[r²SCAN] ZnAuAg3 in #8: DOS near E_F (about ±0.4 eV) = 0.264 states/eV per atom
[r²SCAN+SOC] Nb2AlC MAX phase in #194, W-on-Al substitution (W_Al), 1 of 8 replaced: DOS near E_F (about ±0.4 eV) = 0.398 states/eV per atom
[SOGGA] Hf2V2SiGe in #63: DOS near E_F (about ±0.4 eV) = 0.582 states/eV per atom
[r²SCAN] SrCaNi4Sn2 in P-6m2, neutral Ca vacancy, 32-atom cell: DOS near E_F (about ±0.4 eV) = 0.648 states/eV per atom
[HSEsol] TaPt in #51: DOS near E_F (about ±0.4 eV) = 0.612 states/eV per atom
[LDA] Ti4As3 in #220, neutral antisite As on the Ti sublattice (As_Ti), 28-atom simulation cell: DOS near E_F (about ±0.4 eV) = 0.753 states/eV per atom
[AM05] Sr2PtNi3Ge4 in C222, Cu substituting for Ni (4-fold site), 1 in 9: DOS near E_F (about ±0.4 eV) = 0.553 states/eV per atom
[LDA] Co2Al5 in #194, Pt-on-Co substitution (Pt_Co) (12-fold site), 1 of 8 replaced: DOS near E_F (about ±0.4 eV) = 0.273 states/eV per atom
[AM05] Nb48Te15Br in #200: DOS near E_F (about ±0.4 eV) = 0.546 states/eV per atom
[PBEsol] Hf4C3S in #166, neutral antisite C on the S sublattice (C_S), 32-atom simulation cell: DOS near E_F (about ±0.4 eV) = 0.222 states/eV per atom
[SCAN+rVV10] BaSrMgTaO6 in #216, Zr-on-Sr substitution (Zr_Sr), 1 of 4 replaced: DOS near E_F (about ±0.4 eV) = 0.540 states/eV per atom
[r²SCAN] VCuGa2 in P4/mmm, Pd substituting for Cu, 1 in 8: DOS near E_F (about ±0.4 eV) = 0.373 states/eV per atom